Simulation summary

We ran PBE0-D3(BJ)/SMD//B3LYP-D4 on the aqueous cleavage of the Ge-Si bond of GeH(GeH3)(SiH3)-SiH3 (a cluster model of SiGe) by HF2⁻ (3 further explicit waters, etchant at 1 mol/L, direct path with no adduct) (remark: this method missed its lab check) and found that its Gibbs energy change ΔG for forming the prereaction complex from the separated reactants at 25 °C is 29.0 kJ mol⁻¹, its Gibbs energy of the transition state relative to the separated reactants (Si-F forms, Ge-F forms, Ge-Si breaks and H transfer, 25 °C) is 179.5 kJ/mol and its free energy of the product complex with respect to the isolated reactants at 25 °C is 55.7 kJ mol⁻¹.
When the ring-opening step C6(ring, ad) → C6(chain, ad) at the Mo(321) surface (chain-C6: a chain of bare carbon atoms, ring-C6: a ring of bare carbon atoms) is calculated with harmonic transition-state theory on r²SCAN+rVV10//rev-vdW-DF2 (remark: the same calculation in rev-vdW-DF2 missed its lab check on barriers), the decadic logarithm of the forward rate coefficient in s⁻¹ at 200 °C is 8.3, the decadic logarithm of the forward rate coefficient in s⁻¹ at 300 °C is 9.2, the decadic logarithm of the forward rate coefficient in s⁻¹ at 400 °C is 9.8 and the decadic logarithm of the backward rate coefficient in s⁻¹ at 300 °C is -6.6.
We ran HSE06-D3(BJ)//r²SCAN+rVV10 on H2 adsorbed on a full inhibitor layer of butanethiol (bound by BuSH + OH* → C4H9S* + H2O; 2.7 per nm²) on amorphous TiO2 with 4.1 OH/nm² (1.46 nm² cell) (remark: r2SCAN+rVV10 missed its lab check on layers' densities and losses; one patch of a glass that a learned potential made) and found that its adsorption energy of the intact molecule, negative when bound is -0.12 eV.
When the Li + Co system (two neutral atoms in free space) (lowest electronic state found, relative to the separate atoms) is calculated with scalar-relativistic MP2 (remark: not checked against measurements; less sure, as one determinant describes the pair poorly), the interaction energy at a separation of 1.2 Å is 5.211 eV.
We ran HSE06-D3(BJ)//r²SCAN+rVV10 on the reaction O-H* + MoCl5 → O-MoCl4* + HCl at a full inhibitor layer of (dimethylamino)trimethylsilane (bound by SiMe3(NMe2) + H* → SiC3H9* + C2H7N; 2.0 per nm²) on beta-Si3N4 (0001) with 6.0 OH and 6.0 NH groups per nm² (1.50 nm² cell) (remark: not checked against measurements; the slab has a lower form) and found that its overall reaction energy, separated reactants to separated products is 0.46 eV.
We ran r2SCAN meta-GGA on a Ga atom (bonded to 5 O at 1.87 to 2.32 Å) in a-InGaO (In:Ga = 2:1) (defect-free, quenched sample 2) (remark: such values missed their lab check; a learned potential made the glass) and found that its ⁷¹Ga quadrupole coupling constant (C_Q) is 22.2 MHz and its quadrupolar asymmetry parameter ηQ is 0.67.
When aqueous-phase GeH2(OH)-TeGeH3 (before any attack on the bond shown by the dash) is calculated with B3LYP-D4/C-PCM, the Ge–Te(leaving group) distance is 2.576 Å.
We ran r²SCAN+rVV10 on HF on the (101) surface of α-cristobalite SiO2 carrying 4.9 NH2 groups per nm² (coverage 0.61 per nm², intact) (remark: the surface is metastable, as it has a lower form) and found that its shortest H···N hydrogen-bond distance (adsorbate F-H donor) is 1.50 Å and its largest F-H bond length change upon adsorption is 0.092 Å.
When the V(In)-N(P) associate in zinc-blende indium phosphide (in its lowest form at each charge) is calculated with HSE06 hybrid DFT, the ΔEf (q = -2, EF = E_VBM) at a hydrostatic volume change ΔV/V0 = -1.5% is -196 meV, the ΔEf (q = -2, EF = E_VBM) at a hydrostatic volume change ΔV/V0 = +1.5% is 166 meV, the ΔEf at -2% biaxial strain in the (001) plane, lowest-energy defect orientation, q = -2, EF = E_VBM is -454 meV, the ΔEf at +2% biaxial strain in the (001) plane, lowest-energy defect orientation, q = -2, EF = E_VBM is -98 meV, the change in defect formation energy at -1% strain under uniaxial stress along [110] for charge state -2, most favorable orientation, Fermi level at the VBM is -202 meV and the change in defect formation energy at +1% strain under uniaxial stress along [110] for charge state -2, most favorable orientation, Fermi level at the VBM is -43 meV.
We ran PBE0-D3(BJ) on r²SCAN+rVV10 geometries on one CH4 molecule in Si44N62H26 model of a-SiN:H with 20% hydrogen content (at one cell's lowest site, centred 2.72 Å from the nearest atom of the undisturbed glass, closest contact H to H 2.21 Å) (remark: not checked against measurements; the glass is a bond-switching model) and found that its binding energy of the dissolved species in the host (free gas as zero, negative if bound) is -0.48 eV.
When dissociative electron attachment to gas-phase TaCl5(NH3) yielding TaCl4(NH3)⁻ + Cl is calculated with PBE0-D3(BJ)//ωB97X-D3(BJ) (remark: not checked against measurements), the reaction threshold energy from thermochemistry at 0 K is 2.24 eV.
We ran RPBE on rescaled r²SCAN geometries on a freestanding 1.04 nm (100) film of cubic ruthenium aluminide (RuAl) in Pm-3m (7 atomic layers, both faces Al-terminated, 300 K, current along [011]) (remark: not checked against measurements) and found that its Sharvin conductance per unit width is 9.84 G₀/nm, its G_ballistic/A is 0.721 ×10¹⁵ S/m², its ballistic conductance per unit area relative to bulk is 0.543 and its fraction of bulk conductivity at the same constant scattering time is 0.568.
We ran r2SCAN meta-GGA on Au(i) in polar orthorhombic zirconia (remark: the guest may have taken a host atom's site) and found that its closest gold–oxygen distance, charge state -1 is 2.39 Å.
When a Cl atom (in Cl2Ti; bonded to Ti, and to Ir of the surface) of the adsorbed product of the step TiCl3* → TiCl2* + Cl* (earlier: TiCl4 dissociates at its bond to Cl) on pristine Ir(111) (coverage 0.98 per nm²) is calculated with r²SCAN ΔSCF on r²SCAN+rVV10 geometries (remark: its lab check passed, but had no case like this; the product may have lower forms), the EB(Cl 2p3/2) (EF = 0, calibrated to one experimental line) is 198.54 eV.
We ran RPBE-D3//r²SCAN+rVV10 on XeF2 on fluorinated monoclinic HfO2(-111) with 18.3 F/nm² (coverage 0.76 per nm², intact) (remark: not checked against measurements; the surface is metastable, as it has a lower form; a bond of the surface opens) and found that its adsorption energy, negative when adsorption is favourable is -0.49 eV.
We ran r2SCAN meta-GGA on an O atom (bonded to 3 In and 1 Ga; 3.15 Å from the defect) at an O vacancy holding two H (charge 0; as two H on metals; the missing O was bonded to 1 In and 2 Ga; nearest metals Ga at 2.0 Å, Ga at 2.0 Å, In at 2.4 Å, Zn at 2.9 Å and Zn at 3.0 Å) in non-crystalline InGaZnO4 (remark: such values missed their lab check; a learned potential made the glass) and found that its ¹⁷O quadrupole coupling constant (C_Q) is 2.60 MHz and its quadrupolar asymmetry parameter ηQ is 0.34.